- GaMe3 adsorbed on bare amorphous InGaZnO4, coverage 0.86 per nm², intact: r²SCAN+rVV10 (remark: one small patch, and a learned potential made the glass; at best metastable, as a reacted form is lower in r2SCAN+rVV10) net charge of the adsorbed species by Bader partitioning 0.12 e, vacuum level shift upon adsorption -0.39 eV
- Zr(NEtMe)4 adsorbed on Si(111), with one CH3 on each top Si atom, intact molecule, surface coverage 0.65 nm^-2: r²SCAN+rVV10 net charge of the adsorbed species by Bader partitioning 0.00 e, vacuum level shift upon adsorption 0.00 eV
- SiBr2CH3 adsorbed on the Si-terminated HfSi(210) surface (b < c < a): rev-vdW-DF2 net charge of the adsorbed species by Bader analysis -0.71 e, ΔΦ_ads at an area of 1.07 nm² per adsorbate 0.01 eV, top harmonic vibrational frequency of the adsorbed species 3036 cm^-1
- pyrrole adsorbed on Mo(110), with half a layer of O in threefold hollows (2×1), intact molecule, surface coverage 0.89 nm^-2: r²SCAN+rVV10 net charge of the adsorbed species by Bader partitioning 0.18 e, adsorption-induced work function change -0.84 eV
- Hf(MeCp)2Me(OMe) adsorbed on amorphous SiO2 with 4.1 F per nm², intact molecule, surface coverage 0.69 nm^-2: r²SCAN+rVV10 (remark: partly dissociated, with a bond stretched by over 18%; one small patch, and a learned potential made the glass; the surface is metastable, as it has a lower form) net charge of the adsorbed species by Bader partitioning 0.04 e, vacuum level shift upon adsorption -0.94 eV
- [CH3][N]1[Si]2[N]([CH3])[C]12[CH3] adsorbed on Co(0001): rev-vdW-DF2 net charge of the adsorbed species by Bader analysis 0.54 e, ΔΦ_ads at an area of 0.85 nm² per adsorbate -2.27 eV, top harmonic vibrational frequency of the adsorbed species 3045 cm^-1
- atomic C adsorbed on Al-terminated θ-CuAl2(001) precovered with 10.9 O per nm², slab cell with a surface area of 1.46 nm²: rev-vdW-DF2 (remark: the surface itself rearranges; the layer rearranges into a higher form than its reference, and a lower one may exist; the layer has a lower arrangement that the search missed; may include a further rebuilding of the surface) net charge of the adsorbed species by Bader analysis -2.49 e, work function change upon adsorption, ΔΦ -0.11 eV, top harmonic vibrational frequency of the adsorbed species 788 cm^-1
- CCHCC adsorbed on Al/Ir-terminated IrAl(110): rev-vdW-DF2 net charge of the adsorbed species by Bader analysis -1.33 e, ΔΦ_ads at an area of 1.02 nm² per adsorbate -0.44 eV, top harmonic vibrational frequency of the adsorbed species 3071 cm^-1
- EtCOOH adsorbed on bare C54-TiSi2(001), coverage 0.64 per nm², intact: r²SCAN+rVV10 (remark: the thin slab distorts; the surface is metastable, as it has a lower form; a bond of the surface opens) net charge of the adsorbed species by Bader partitioning -1.54 e, adsorption-induced work function change -0.37 eV
- NH-precovered Ru(0001) (5.9 NH per nm²) with adsorbed NH3, slab cell with a surface area of 1.02 nm²: rev-vdW-DF2 net charge of the adsorbed species by Bader analysis 0.11 e, work function change upon adsorption, ΔΦ -0.47 eV, top harmonic vibrational frequency of the adsorbed species 3439 cm^-1
- CH2NH2 on Co/Si-terminated CoSi2(110): rev-vdW-DF2 net charge of the adsorbed species by Bader analysis -0.68 e, ΔΦ_ads at an area of 1.21 nm² per adsorbate -0.72 eV, top harmonic vibrational frequency of the adsorbed species 3334 cm^-1
- O2 adsorbed on fluorinated monoclinic ZrO2(-111), with 18.0 F per nm², coverage 0.75 per nm², intact: r²SCAN+rVV10 (remark: the surface is metastable, as it has a lower form) net charge of the adsorbed species by Bader partitioning 0.01 e, vacuum level shift upon adsorption -0.11 eV, absolute value of the Hirshfeld magnetic moment on the adsorbate 1.97 μ_B